Compound	Symmetry	Case	Theory	Result
MgZn3Se4	P-43m	Ru on Mg's site, an ordered alloy	DD-RSH-CAM	nearest-neighbour Ru–Se distance, charge state -1 2.55 Å; Δr(Ru) from the lattice site, q = -1 0.01 Å
ZnMgSe2	P-4m2, #115	Ru_Mg, ordered alloy	DD-RSH-CAM	nearest-neighbour Ru–Se distance, charge state +2 2.35 Å; Δr(Ru) from the lattice site, q = +2 0.01 Å; nearest-neighbour Ru–Se distance, charge state +1 2.51 Å; Δr(Ru) from the lattice site, q = +1 0.02 Å; nearest-neighbour Ru–Se distance, charge state 0 2.56 Å; Δr(Ru) from the lattice site, q = 0 0.00 Å